Simulation summary

Compound  Theory  Remark  Result
single Co adatom on a coherently strained Ti bilayer on a substrate of Ta(110)  transition-state theory on r2SCAN+rVV10 with PBEsol's prefactor  not checked against measurements; functionals disagree on its spin; the added element's arrangement is assumed; the prefactor is assumed, and may be tenfold off  rate per path of exchange with a surface atom (25 °C) 0.15 s⁻¹; rate per path of exchange with a surface atom (100 °C) 66 s⁻¹; rate per path of exchange with a surface atom (250 °C) 70000 s⁻¹; rate per path of exchange with a surface atom (400 °C) 3.3e+06 s⁻¹
single Mo adatom on Ru(1 ML, pseudomorphic)/Pt(111)  transition-state theory on r2SCAN+rVV10 with PBEsol's prefactor  not checked against measurements; the program warned about an electronic state; the slab's magnetism may be an artefact; the added element's arrangement is assumed; the prefactor is assumed, and may be tenfold off  rate per path of exchange with a surface atom (25 °C) 0.63 s⁻¹; rate per path of exchange with a surface atom (100 °C) 220 s⁻¹; rate per path of exchange with a surface atom (250 °C) 170000 s⁻¹; rate per path of exchange with a surface atom (400 °C) 6.6e+06 s⁻¹
isolated Al adatom on Cu(110) under 3% biaxial compressive strain  transition-state theory on r2SCAN+rVV10  not checked against measurements; the adatom is metastable, as it's lower once it enters or rearranges the surface; the prefactor is assumed, and may be tenfold off  rate per path of exchange with a surface atom (25 °C) 2.5e+10 s⁻¹; rate per path of exchange with a surface atom (100 °C) 7.8e+10 s⁻¹; rate per path of exchange with a surface atom (250 °C) 2.9e+11 s⁻¹
single Co adatom on the Al(111) surface whose outermost layer is one-quarter Ru  transition-state theory on RPBE  not checked against measurements; the adatom is metastable, as it's lower once it enters or rearranges the surface; functionals disagree on its spin; the added element's arrangement is assumed; the prefactor is assumed, and may be tenfold off  rate per path of exchange with a surface atom (25 °C) 2.8e+10 s⁻¹; rate per path of exchange with a surface atom (100 °C) 1e+11 s⁻¹; rate per path of exchange with a surface atom (250 °C) 5e+11 s⁻¹
silicon adatom on molybdenum (211)  transition-state theory on RPBE with r2SCAN+rVV10's prefactor  the same calculation in r2SCAN+rVV10 missed its lab check on barriers; the prefactor is assumed, and may be tenfold off  rate per path of exchange with a surface atom (25 °C) 2.1e-14 s⁻¹; rate per path of exchange with a surface atom (100 °C) 4.2e-09 s⁻¹; rate per path of exchange with a surface atom (250 °C) 0.0045 s⁻¹; rate per path of exchange with a surface atom (400 °C) 10 s⁻¹